{"formula": "wurtzite-derived TiZnN₂", "case": "(100) facet", "xc": "r2SCAN+rVV10", "surface energy [J/m²]": 1.94}
{"formula": "SnAl₃Ca₂", "sg": "R3̄m, #166", "case": "(101̄7) facet", "xc": "DFT (r2SCAN)", "surface energy [J/m²]": 0.79}
{"formula": "tetragonal rutile SnO₂", "case": "(110) facet", "xc": "r2SCAN+rVV10", "surface energy [J/m²]": 1.57}
{"formula": "TbThC", "sg": "R3m", "case": "(0001) surface", "xc": "r2SCAN+D4", "surface energy [J/m²]": 0.86}
{"formula": "Y5Si3", "sg": "P63/mcm", "case": "(11-22) surface", "xc": "DFT (r2SCAN)", "surface energy [J/m²]": 1.25}
{"formula": "SbTeSe₃", "sg": "P2₁/m, #11", "case": "(113) facet", "xc": "r2SCAN+rVV10", "surface energy [J/m²]": 0.13}
{"formula": "Ag₂₃NaS₈F₈", "sg": "P1, #1", "case": "(010) facet", "xc": "DFT (r2SCAN)", "remark": "may be polar", "surface energy [J/m²]": 0.33}
{"formula": "InS", "sg": "R3m", "case": "(11-20) surface", "xc": "r2SCAN+rVV10", "surface energy [J/m²]": 0.87}
{"formula": "Mn2Pt5Ga", "sg": "Pbam", "case": "(010) surface", "xc": "DFT (r2SCAN)", "surface energy [J/m²]": 1.89}
{"formula": "Nb2C", "sg": "Pnma", "case": "(101) surface", "xc": "r2SCAN+rVV10", "surface energy [J/m²]": 3.19}
{"formula": "Ba₂ZnP₂O₈", "sg": "C2/m, #12", "case": "(310) facet", "xc": "DFT (r2SCAN)", "surface energy [J/m²]": 0.48}
{"formula": "FeRh4Si2", "sg": "Pnma", "case": "(100) surface", "xc": "DFT (r2SCAN)", "surface energy [J/m²]": 2.02}